Calculations on O-site vacancy in 1:2 In:Ga amorphous oxide (cation atomic ratio) (180-atom cell, configuration 2) with DFT (r2SCAN) (remark: a learned potential made the glass; not checked against measurements) yield a mean energy over all O sites, relative to the most stable form found (charge +2, each only locally relaxed) of 1.55 eV and a standard deviation of the energy over all O sites (charge +2, each only locally relaxed) of 0.69 eV.